Task: estimate the PBEsol on r2SCAN geometries result for an extra Re atom in amorphous Pd80Si20 (relaxed from the largest voids, mean over sites) (remark: the same calculation in r2SCAN missed its lab check; a learned potential made the glass; single hops understate the barrier to diffusion).
Answer: minimum migration energy for one hop 0.97 eV

Q: What does r2SCAN+rVV10 give for rs-SrO (16-f.u. supercell, 4 Sr replaced with Ba) (one special quasirandom structure, stress-free, space group P1, pseudo-cubic axes ordered a ≤ b ≤ c) (remark: this method missed its lab check)?
A: The polar soft-mode frequency ωSM along a is 145 cm^-1, the soft-mode frequency ωs in the b direction is 158 cm^-1, the soft-mode frequency along the c axis is 158 cm^-1, the soft-mode fraction of the ionic dielectric tensor component ε_ion,aa is 0.40, the soft-mode fraction of the ionic dielectric tensor component ε_ion,bb is 0.29 and the soft-mode fraction of the ionic dielectric constant along c is 0.12.

Task: estimate the harmonic transition-state theory on RPBE//rev-vdW-DF2 result for the reaction Ti(CH3)Cl3* → Ti(CH2)Cl3* + H* on Al-terminated γ-TiAl(110) precovered with 8.8 Cl per nm² (in-plane cell area 1.37 nm²) (remark: the surface itself rearranges; the layer rearranges into a lower form than its reference; an adsorbed state may be short-lived; the layer has a lower arrangement that the search missed; counts from the reactant's rearranged layer; the search may have missed a lower arrangement of the layer; may include a further rebuilding of the surface; the layer is metastable; may be too fast, as any rise to the separated fragments isn't counted; the reactant is unbound in this method, so this means little).
Answer: log10 of the rate constant of the forward reaction in s⁻¹ at 200 °C -7.6, log10 of the rate constant of the forward reaction in s⁻¹ at 300 °C -4.2 and log10 of the rate constant of the forward reaction in s⁻¹ at 400 °C -1.8

Task: estimate the optB88-vdW//rev-vdW-DF2 result for SiHCl₃ on the Si-terminated (112) surface of tetragonal MoSi₂ bearing 4.0 N(CH₃)₂ species per nm² (in-plane cell area 1.24 nm²) (remark: the same calculation in rev-vdW-DF2 missed its lab check on clean surfaces).
Answer: adsorption energy E_ads (negative = bound) -0.44 eV and ΔE_ads relative to the clean surface (positive = weaker adsorption) 0.06 eV

Task: estimate the PBEsol result for the band of the umbrella of CH3 bonded to Si (3 modes per cell) at the reacting site after the step O-H* + SiMe3(NMe2) → O-SiMe3* + HNMe2 on AlN(101̄0) fully covered with Al–OH and N–H groups (one adsorbate per top-layer Al or N) (in-plane cell area of 0.9 nm²) (remark: not checked against measurements; the product may have lower forms; rough, from few k-points).
Answer: in-plane IR intensity per cell (x + y) 120 km/mol

Task: estimate the r2SCAN+rVV10 result for the band of the umbrella of SiH3 bonded to Si (one mode per cell) at the reacting site after the step Si2H6(g) → Si2H5* + H* (at two bonded surface atoms (bare Si and bare Ge)) on H-terminated Si(110) (apart from the reaction site) (in-plane cell area of 1.3 nm²) (remark: not checked against measurements; the product may have lower forms).
Answer: IIR per cell (E ⊥ surface) 30 km/mol

Task: estimate the optB88-vdW//rev-vdW-DF2 result for the reaction H2* + Cl* → HCl* + H* on Si-terminated Mo3Si(110) precovered with 8.9 Cl per nm² (in-plane cell area 1.35 nm²) (remark: not checked against measurements; the layer rearranges into a higher form than its reference, and a lower one may exist).
Answer: ΔE_rxn (species adsorbed separately) -0.46 eV

Q: What does r2SCAN ΔSCF on r2SCAN+rVV10 geometries give for a C atom (in C3H9Si; bonded to 3 H and Si; one of 3 alike) of reacted SiHMe3 (split into C3H9Si (on O) and OH (with O from the slab, with no bond to the surface)) on bare Cu2O(111) (coverage 0.81 per nm²) (remark: its lab check passed, but had no case like this; another termination may be more stable; the surface is metastable, as it has a lower form; includes a rearrangement of the slab; other products may be lower)?
A: The C 1s core-level binding energy (CLBE, from the surface's pre-adsorption vacuum level, aligned to one measured peak) is 289.46 eV.